Computed values

DFT-PBEsol run on rhombohedral Mg₂Cd₃S₃Se₂ in R3m, (0001) biaxial strain, ε = +3% finished: volume per atom = 26 Å^3/atom
PET-MAD-S 1.6+D3(BJ) (machine-learned potential) run on tetragonal KMg₄As₃ in P4/mmm finished: Hill-averaged shear modulus GH = 16.18 GPa, Young's modulus (Voigt–Reuss–Hill average) = 41.05 GPa, elastic modulus C11 = 87.68 GPa, elastic modulus C12 = 11.68 GPa, elastic modulus C13 = 8.16 GPa, elastic modulus C33 = 46.64 GPa
r²SCAN+D3(BJ) run on rhombohedral Sr₃Lu₄O₉ in R3 finished: hole effective mass (harmonic mean over directions) = 1.308 m₀, highest Γ-point phonon frequency of the simulation cell = 682.1 cm-1
DFT-PBEsol run on tetragonal Ru₃RhSn₈ in P422, (100) biaxial strain, ε = +2% finished: volume per atom = 20 Å^3/atom
PET-OMat-S (machine-learned potential) run on BaSr3SbBr5 in Imm2, -2.4% biaxial strain in the (010) plane finished: volume per atom = 37 Å^3/atom
DFT-HSE06 run on cubic CoNi₇ in Fm3̄m, lattice parameters set to CoIr₇ values finished: total magnetic moment per atom = 1.1 μB/atom
rev-vdW-DF2 run on Cd4SnSe5 in I4/mmm finished: density of states N(E) averaged over approximately EF ± 0.2 eV = 0.190 states/eV per atom
DFT-PBEsol run on hexagonal HfAgZn in P6̄m2 finished: density of states N(E) averaged over approximately EF ± 0.2 eV = 0.528 states/eV per atom, mean carrier speed at the Fermi energy = 4.982 10⁵ m/s